DFT results

- Cs2Na2PbTe4 in #132: r2SCAN meta-GGA net spin moment 0.0 Bohr magnetons per atom
- CeCu3Cr4O12 in Im-3: r2SCAN+U (remark: the magnetic order is undecided) net spin moment 0.0 Bohr magnetons per atom
- AlCdPS in #25: r2SCANh net spin moment 0.0 Bohr magnetons per atom
- BeCoF5 in #85: r2SCAN meta-GGA net spin moment 0.0 Bohr magnetons per atom
- BiNYb3 in #221: r2SCAN meta-GGA net spin moment 0.0 Bohr magnetons per atom
- K3Pt4Ti in #217: r2SCAN meta-GGA net spin moment 0.0 Bohr magnetons per atom
- Cl2H5NV in #11: r2SCAN+rVV10 net spin moment 0.0 Bohr magnetons per atom
- Sr3AsCl3 in Pm-3m: DFT (PBE) net spin moment 0.0 Bohr magnetons per atom